Computed values

formula & symmetry & theory & RPA energy gain of ferromagnetic over antiparallel alignment [meV per magnetic atom] \\
\hline
Mn2FeTaO6 & R3, #146 & the RPA on the spins' coupling (on r2SCAN+U's orbitals) & -59 \\